First-principles data

Within PBEsol with a finer k-mesh on r2SCAN+rVV10 geometries, a shorted capacitor of polar (Pca21) HfO2 (001) between NiSi2(110) electrodes (8 cation planes thick, fluorite-type NiSi2 strained to fit the film, abrupt single-domain model, polarization counted from cubic fluorite, polarized from bottom to top, with one O moved from the film's outermost layer into the electrode at the top interface, one per 79 Å², neutral cell) (remark: the same calculation in r2SCAN+rVV10 missed its lab check; includes a change in the film far from the defect) is found to have an energy to remove that O from the film and insert it into the electrode of 2.89 eV. Within RPBE on r2SCAN geometries, a lattice O atom given an initial recoil energy in InGaZnO₄ (layered, Ga/Zn-ordered structure, axes b < a < c, bonded to 3 In and 1 Zn, 182-atom cell at 0 K, kicked along [0.04 1 0.49], 31° from pointing at a bonded neighbour, on a line that passes 1.1 Å from the O atom 2.6 Å ahead, one trajectory after a recoil of 20.6 eV) (remark: not checked against measurements; may be off, as a trajectory didn't conserve energy well) is found to have a max. PE over trajectory frames (perfect lattice taken as zero) of 15.62 eV. Within r2SCAN+rVV10, SiF₄ adsorbed on fluorinated anatase TiO₂(101), with 5.2 terminal F and 5.2 bridging F per nm² (coverage 0.86 per nm², intact) is found to have a surface preparation energy (distortion to the adsorption geometry) of 0.01 eV, an E(adsorbate in adsorbed geometry) − E(relaxed free adsorbate) of 0.00 eV, an interaction energy of the strained adsorbate and surface in the distortion/interaction analysis of -0.31 eV, a change in nonlocal dispersion energy on adsorption of -0.18 eV, a zero-point vibrational energy difference upon adsorption of 0.01 eV and a highest adsorbate harmonic frequency of 1029 cm⁻¹. Within PBEsol, an ordered alloy formed by replacing 1 out of every 16 Ru atoms with Ni in Ru (P6₃/mmc) (neutral Ru15Ni cell of symmetry P-6m2, in tension along [0001], other stresses relaxed) (remark: not checked against measurements; earlier instabilities weren't tested; the pure host has one before its peak) is found to have an ideal tensile strength (ITS, first local maximum in true stress) of 39.8 GPa, an engineering tensile strain at peak stress of 11.2 % and a change in ideal tensile strength relative to the pure host of -16.5 %. The etch step (*Ge)(*GeF)GeF2 + H2O(g) → (*Ge)GeF2(OH) + *GeHF (H2O breaking the Ge-Ge chain bond; once the site has reacted with 1 F2) on slab of Ge(110) whose top-layer atoms are each capped with one F (1.36 nm² cell) was studied in rev-vdW-DF2//r2SCAN+rVV10 (remark: not checked against measurements), where its E_ads of the reactant (negative if bound) equals -0.68 eV and its reaction energy from separated reactants to product equals -0.31 eV. Within TASK, V_Ga + H near the Al₂O₃/In₀.₅Ga₀.₅As(001) interface with As termination (5.4 Å into the In0.5Ga0.5As from interface 1, the upper As-terminated (001) face of In0.5Ga0.5As against Al2O3) (remark: one site in one model; one charge is only metastable; includes a wider rearrangement of the stack; the same calculation in HSE06 missed its lab check) is found to have a trap energy E_T − E_V for the +2/+1 transition, with respect to the In₀.₅Ga₀.₅As valence band of -0.02 eV and a trap energy E_T − E_V for the +2/0 transition, with respect to the In₀.₅Ga₀.₅As valence band of -0.01 eV. the gas-phase silylation Ir(acac)3 + SiH4 → Ir(SiH3)(acac)2 + Hacac (Hacac: acetylacetone (enol), acac: acetylacetonate) was studied in transition-state theory with Eckart tunneling on ωB97M-V//ωB97X-D3(BJ) (remark: not checked against measurements; part of the path wasn't followed, so the barrier may be higher), where its log₁₀ reaction probability per collision (100 °C, high-pressure limit) equals -15.9, its log₁₀ reaction probability per collision (200 °C, high-pressure limit) equals -13.2, its log₁₀ reaction probability per collision (300 °C, high-pressure limit) equals -11.5 and its log₁₀ reaction probability per collision (400 °C, high-pressure limit) equals -10.2. Within r2SCAN+rVV10, a CuLaP₂Se₆ monolayer isostructural with monolayer CuInP₂S₆ (relaxed from a polar start, dipole pointing up) (remark: this method missed its lab check; another form is lower than the polar one) is found to have a z of the mobile cation relative to the layer's middle of 1.247 angstrom. The reaction N-H* + N-Sn(NMe2)3* → (N)2Sn(NMe2)2* + HNMe2 (later ligand exchange; following N-H* + Sn(NMe2)4 → N-Sn(NMe2)3* + HNMe2; the grafted Sn is bonded to one NH of the surface) on (0001)-oriented beta-Si₃N₄ with surface concentrations of 6.0 NH₂/nm2 and 6.0 NH/nm2 (1.50 nm² cell) was studied in r2SCAN+rVV10 (remark: not checked against measurements), where its reaction energy at the most stable site found, to the separated products equals 0.41 eV. Within binary-encounter-Bethe (BEB) theory on Hartree-Fock orbitals with an ωB97M-V threshold, gaseous NbCl5(thf) (name: pentachloro(tetrahydrofuran)niobium) (remark: not checked against measurements) is found to have a maximum total ionisation cross section by electron impact of 29.2 Å² and an electron ionization (EI) cross-section peak energy of 76 eV. Within CCSD(T)//ωB97X-D3(BJ), CuI + TiCl₄ → CuCl + TiCl₃I (gas-phase ligand exchange) (remark: not checked against measurements) is found to have an enthalpy change of the reaction at 298 K of 46.4 kJ mol⁻¹. gaseous Mo(CF3)Cl5 (name: pentachloro(trifluoromethyl)molybdenum) was studied in G0W0@ωB97X-D3(BJ)//ωB97X-D3(BJ) (remark: not checked against measurements), where its IE of occupied level 19, numbered from the top with degenerate levels merged equals 23.7 eV, its IE of occupied level 20, numbered from the top with degenerate levels merged equals 24.5 eV, its IE of occupied level 21, numbered from the top with degenerate levels merged equals 25.0 eV, its IE of occupied level 22, numbered from the top with degenerate levels merged equals 25.5 eV, its IE of occupied level 23, numbered from the top with degenerate levels merged equals 26.1 eV and its IE of occupied level 24, numbered from the top with degenerate levels merged equals 38.5 eV. Within harmonic transition-state theory on optB88-vdW//rev-vdW-DF2, the reaction ScCp3* → Sc(cyclo[CCHCHCHCH])Cp2* + H* on Al/Sc-terminated Al3Sc(111) precovered with 15.3 Al per nm² (2.03 nm² cell) (remark: the same calculation in rev-vdW-DF2 missed its lab check on clean surfaces' barriers; the barrier may be too high, as the path starts above the reactants' lowest state; the surface itself rearranges; a lower path, on which other bonds change too, may exist; the barrier may be too low, as DFT didn't follow the whole path; may be too fast, as any rise to the separated fragments isn't counted) is found to have a reactive sticking coefficient at 300 °C (log10) of -1.1. An O atom (bonded to 2 Ga and 1 Zn; 3.42 Å from the defect) at interstitial H (charge +1; as a hydroxyl; nearest metals Ga at 2.4 Å, Zn at 2.5 Å, Zn at 2.6 Å, Ga at 2.7 Å and Ga at 3.0 Å) in Ga-Zn-O in the amorphous phase (Ga:Zn at. ratio 2:1) was studied in r2SCAN (remark: not checked against measurements; a learned potential made the glass; includes a lasting rearrangement of the glass; without the cell's charged background, about 0.2 eV higher per unit of positive charge; with the core hole its sign may differ), where its initial-state O 1s core-level binding energy shift relative to the O average in the defect-free film equals 0.38 eV and its O 1s binding energy shift without final-state effects, relative to the same atom in the absence of the defect equals 0.76 eV. An O atom (bonded to 4 In; 3.11 Å from the defect) at an O vacancy (charge 0; the missing O was bonded to 4 In; nearest metals In at 1.7 Å, In at 2.2 Å, In at 2.4 Å, In at 2.8 Å and In at 3.3 Å) in In-Ga-O in the amorphous phase (In:Ga at. ratio 3:1) was studied in HSE06 on r2SCAN geometries (remark: such values missed their lab check; a learned potential made the glass; it may ionize in a larger cell), where its ¹⁷O quadrupolar coupling constant C_Q equals 3.81 MHz. Zn_4/hydroxylated α-Al₂O₃(0001) with 15.3 μ-OH per nm² (lowest form found, unreacted with the surface) was studied in r2SCAN+rVV10 (remark: this method missed its lab check), where its −E_form per atom of the adsorbed cluster, relative to isolated adatoms (positive = stable) equals 0.32 eV, its E_(N−1) + E_1 − E_N (adsorbed clusters and isolated adatom) equals 0.82 eV, its energy per metal atom referenced to the bulk phase of the metal equals 1.09 eV, its per-atom atomisation energy of the adsorbed cluster into gas-phase atoms, leaving the clean slab equals 0.59 eV and its reaction energy for dissociation into adsorbed fragments of 2 and 2 atoms equals 1.25 eV. Within r2SCAN, an O atom (bonded to 3 Ga; 3.81 Å from the defect) at interstitial H (charge +1; as a hydroxyl; nearest metals Ga at 2.3 Å, Ga at 2.4 Å, Ga at 2.7 Å, Ga at 2.9 Å and Ga at 3.0 Å) in Ga-Zn-O in the amorphous phase (Ga:Zn at. ratio 5:1) (remark: not checked against measurements; a learned potential made the glass; without the cell's charged background, about 0.2 eV higher per unit of positive charge; with the core hole its sign may differ) is found to have an initial-state O 1s core-level binding energy shift relative to the O average in the defect-free film of 0.75 eV and an O 1s binding energy shift without final-state effects, relative to the same atom in the absence of the defect of -0.05 eV. Within PBEsol ΔSCF on r2SCAN+rVV10 geometries, a C atom (bonded to 2 O, and to O and Zr of the surface) of intact adsorbed CO2 on hydroxylated monoclinic ZrO2(-111), with 4.5 bridging OH per nm² (coverage 0.75 per nm²) (remark: its lab check passed, but had no case like this; a bond of the surface opens; less sure, as electrons probably drifted into a level that the hole pulls down) is found to have an E_B(C 1s) (adsorbate-free surface E_vac = 0, calibrated to one experimental line) of 294.18 eV. the bond-breaking step that turns adsorbed CH₃CH into adsorbed CH₂CH plus hydrogen adatom on Si/Ti-terminated Ti₅Si₃(0001) was studied in optB88-vdW//rev-vdW-DF2 (remark: not checked against measurements; the program warned about an electronic state), where its reaction energy E_rxn, non-interacting separate adsorbates equals -0.98 eV. Within DD-RSH-CAM, As on O's site in HfZrO4 (P-1) (an ordered alloy, on the 2i site with 1 Hf + 2 Zr + 1 O neighbours at a mean 2.20 Å) is found to have a shortest As–Hf bond length, q = -3 of 2.47 angstrom and an off-center distance of the As dopant, charge state -3 of 1.35 angstrom. Within CCSD(T)//ωB97X-D3(BJ), gaseous ReI5 (name: rhenium pentaiodide) (remark: not checked against measurements; includes a large, rough spin-orbit shift) is found to have a first vertical ionization energy of 8.11 eV. the gas-phase reaction MoCp2 + SiF(OH)(OSiH3)2 → MoH(OSiF(OSiH3)2)Cp2 (second reactant: a molecular model of a silanol beside a fluoride; surface modeled: silica) was studied in PBE0-D3(BJ)//ωB97X-D3(BJ) (remark: not checked against measurements), where its activation enthalpy at 298 K relative to the separated reactants on the triplet surface equals 60.8 kJ mol⁻¹. A Nb–N defect pair (Nb(W)–N(Se)) in 2H-WSe₂ (2H polytype, at the measured lattice, charge -1, Cs symmetry) was studied in PBEsol, where its mean N–W distance (defect N to 2 W neighbours) equals 1.992 angstrom. Within transition-state theory on r2SCAN+rVV10, the etch step H(g) → H (on the site's own Si), with the surface's Si-Si (the named bond) parted (the first reaction of H• near the Si-Si back bond of (*Si)2SiCl2; once the site has reacted with 1 Cl2) on Si(111) whose top-layer Si atoms each carry one Cl (1.15 nm² cell) (remark: this method missed its lab check on barriers; an adsorbed atom starts beneath the surface; another bond may react more easily; includes the strain of a crowded layer; semilocal DFT tends to lower or remove radicals' barriers) is found to have a log10 of the reaction rate per free site (s⁻¹) from the gas at 1 Torr and 25 °C of 3.7, a log10 of the reaction rate per free site (s⁻¹) from the gas at 1 Torr and 250 °C of 4.4 and a log10 of the reaction rate per free site (s⁻¹) from the gas at 1 Torr and 600 °C of 4.8.